Compound, Space group, Case, Method, avg. E_bind per interstitial H atom [eV], Relative volume change on filling with hydrogen [%], Moles of H atoms taken up per mole of host formula units, Energy above competing phases after full H insertion [meV atom⁻¹], "Volume increment on hydrogen uptake, ΔV/N_H [Å^3]"
rhombohedral AlCo3U2, R-3m, element: H, r²SCAN, 0.27, 32.1, 6, 181, 4.7